DFT results

Task: estimate the r2SCAN result for LiNbN2 in P3.
Answer: density 4.69 g/cm³, ΔE vs. competing phases 66 meV/atom and E<sub>coh</sub> 5.47 eV per atom

Q: What does r2SCAN+rVV10 give for Mn2Ni5Pd in I4/mmm?
A: The density is 9.02 g/cm³, the ΔE vs. competing phases is 48 meV/atom, the E<sub>coh</sub> is 4.68 eV per atom and the density of states at the Fermi energy is 0.45 per eV per atom.

Task: estimate the r2SCAN result for rhombohedral TlVF<sub>6</sub> in R-3m.
Answer: density 4.98 g/cm³, ΔE vs. competing phases -45 meV/atom and E<sub>coh</sub> 4.29 eV per atom

Q: What does r2SCAN give for monoclinic Li<sub>4</sub>PdO<sub>4</sub> in C2/m (nonmagnetic calculation)?
A: The density is 3.58 g/cm³ and the E<sub>coh</sub> is 4.04 eV per atom.

Q: What does r2SCAN give for hexagonal silver trifluoride in P6<sub>1</sub>22?
A: The density is 4.86 g/cm³ and the ΔE vs. competing phases is 10 meV/atom.

Q: What does PBE give for monoclinic Cu<sub>2</sub>B<sub>2</sub>S<sub>3</sub> in C2/m?
A: The density is 3.96 g/cm³, the ΔE vs. competing phases is 92 meV/atom and the E<sub>coh</sub> is 4.32 eV per atom.

Q: What does r2SCAN give for hcp Re in P63/mmc (no spin)?
A: The density is 21.04 g/cm³, the E<sub>coh</sub> is 7.54 eV per atom and the density of states at the Fermi energy is 0.71 per eV per atom.
When Re (P63/mmc) is measured, the cohesive energy is 774 kJ/mol, or 8.02 eV per atom (sublimation enthalpy to atoms). When Re (hcp, P63/mmc) is measured, the density is 21.1 g/cm³.

Q: What does r2SCAN give for triclinic NiMn<sub>5</sub>Ga<sub>2</sub>O<sub>12</sub> in P-1?
A: The density is 5.73 g/cm³ and the E<sub>coh</sub> is 4.86 eV per atom.

Q: What does r2SCAN+U give for monoclinic Fe<sub>3</sub>Al<sub>2</sub>Si<sub>3</sub>O<sub>12</sub> in Cc?
A: The density is 4.31 g/cm³ and the ΔE vs. competing phases is -3 meV/atom.
In experiments on Fe3Al2Si3O12 (almandite (garnet), Ia-3d), the density is 4.25 g/cm³ (printed as specific gravity).

Q: What does r2SCAN give for tetragonal Be<sub>2</sub>OF<sub>2</sub> in I-4m2?
A: The density is 2.79 g/cm³, the ΔE vs. competing phases is 66 meV/atom and the E<sub>coh</sub> is 5.67 eV per atom.

Task: estimate the r2SCAN result for orthorhombic MoReB in Ima2.
Answer: density 13.76 g/cm³, E<sub>coh</sub> 6.76 eV per atom and density of states at the Fermi energy 0.512 per eV per atom

Task: estimate the r2SCAN result for double perovskite Sr<sub>2</sub>MgOsO<sub>6</sub>.
Answer: density 6.61 g/cm³, ΔE vs. competing phases -64 meV/atom, E<sub>coh</sub> 5.52 eV per atom and density of states at the Fermi energy 0.34 per eV per atom

Q: What does r2SCAN give for monoclinic La<sub>8</sub>Ni<sub>4</sub>Br<sub>7</sub> in C2/m?
A: The density is 6.00 g/cm³, the ΔE vs. competing phases is 6 meV/atom, the E<sub>coh</sub> is 4.46 eV per atom and the density of states at the Fermi energy is 0.25 per eV per atom.

Q: What does r2SCAN give for orthorhombic NaOsO<sub>3</sub> in Pnma (nonmagnetic calculation)?
A: The density is 8.08 g/cm³, the E<sub>coh</sub> is 4.93 eV per atom and the density of states at the Fermi energy is 0.61 per eV per atom.

Task: estimate the PBE result for hexagonal Ta<sub>5</sub>B<sub>12</sub> in P6/mmm.
Answer: density 10.66 g/cm³, ΔE vs. competing phases -48 meV/atom, E<sub>coh</sub> 7.47 eV per atom and density of states at the Fermi energy 0.18 per eV per atom

Task: estimate the PBEsol result for orthorhombic LaRhIn<sub>2</sub> in Cmcm.
Answer: density 8.71 g/cm³ and density of states at the Fermi energy 0.44 per eV per atom